Simulation summary

OH-terminated amorphous SiO2 (4.1 OH nm⁻²), reaction O-SiH2Me* + H2O → O-SiHMe(OH)* + H2 (co-reactant's ligand exchange; following O-H* + SiH3Me → O-SiH2Me* + H2; the grafted Si is bonded to one O of the surface), simulation box cross-sectional area: 1.45 nm2
functional: r²SCAN+rVV10
remark: not checked against measurements; one patch of a glass that a learned potential made
adsorption energy prior to reaction (negative values indicate binding): -0.70 eV
final-state energy with the by-product desorbed, referenced to the isolated reactants: -1.30 eV
ΔE from infinitely separated reactants to infinitely separated products for the best of the sites tested: -1.37 eV
energy of the adsorbed products relative to the separated reactants, prior to desorption: -1.34 eV
gaseous product desorption energy: 0.03 eV